First-principles data

When initially bare tetragonal SrTiO3(001), TiO2-ended, after replacing 7.4 O per nm² by S (1.21 nm² cell) is calculated with r²SCAN+rVV10 (remark: a rebuilt layer, which a real surface needn't reach; from a provisional projection), the mean Ti–O back-bond ICOHP on the unmodified surface (bonds that stay intact, surface Ti later lifted and bonded to 3 added S) is -5.66 eV and the avg. intact Ti-O back-bond ICOHP (after modification, lifted surface Ti bonded to 3 added S) is -5.96 eV. We ran r²SCAN+rVV10 on initially bare anatase TiO2(001), after adsorbing 10.9 HCl per nm² (1.28 nm² cell) (remark: a rebuilt layer, which a real surface needn't reach; from a provisional projection; the starting surface has a lower form) and found that its mean Ti–O back-bond ICOHP on the unmodified surface (bonds that stay intact, surface Ti later lifted and bonded to 4 added Cl) is -5.30 eV and its avg. intact Ti-O back-bond ICOHP (after modification, lifted surface Ti bonded to 4 added Cl) is -2.59 eV. When hydroxylated monoclinic ZrO₂ (001) surface with 7.5 bridging OH/nm², after uptake of 3.7 HCl/nm² (1.07 nm² cell) is calculated with r²SCAN+rVV10 (remark: from a provisional projection), the baseline mean ICOHP per surviving Zr–O back bond, prior to modification, surface Zr that goes on to bond 1 added Cl is -4.60 eV and the post-modification mean ICOHP of surviving back bonds to O at surface Zr bonded to 1 added Cl is -4.10 eV.